First-principles data

Task: estimate the r2SCAN on HSE06 geometries result for La on the Hf site neighboring W on the Hf site (LaHf–WHf) in ordered Hf0.5Zr0.5O2 [Pc, #7] (polar orthorhombic phase, Hf and Zr in alternate (001) planes, charge -2, spin 3/2, about C1 symmetry, nucleus: Zr with 7 O at 2.05 to 2.31 Å, 3.46 Å from the atom with the most spin) (remark: not checked against measurements).
Answer: quadrupolar coupling constant of ⁹¹Zr -21.1 MHz

Q: What does r²SCAN give for oxygen vacancy near the a-HfO2/a-InGaZn4O7 interface (1.8 Å into the a-InGaZn4O7 from interface 1) (remark: one site in one model; one charge is only metastable; the glass itself may hold the carrier; a lower structure may be missing; the same calculation in HSE06 missed its lab check)?
A: The Fermi level above the amorphous InGaZn4O7 VBM at which charge states +2 and 0 have equal formation energy is 2.13 eV.

Task: estimate the r²SCAN result for Fe on N's site in WN [Pm-3m] (rich limits set by the pure elements or spontaneous vacancies, ignoring other compounds) (remark: not checked against measurements).
Answer: dissolution energy of Fe from bulk Fe (W-rich) 1.58 eV and dissolution energy of Fe from bulk Fe (N-rich) 2.53 eV

Q: What does HSE give for Sr on the Hf site neighboring an O vacancy defect (SrHf–VO) in ferroelectric orthorhombic HfO2 (ground-state configuration in each charge state) (remark: not checked against measurements)?
A: The relaxation volume in charge state -2 with the Fermi level at the valence band maximum is 11.0 Å^3, the ΔV_rel (q = -2, EF = EC) is 8.2 Å^3, the ∂E^f/∂ε_biax, (001) plane, tensile ε > 0, q = -2, EF = VBM is -189 meV/% and the linear coefficient of E_f(ε) for uniaxial stress in the [100] direction, ε > 0 in tension, charge state -2, εF at the VBM is -20 meV/%.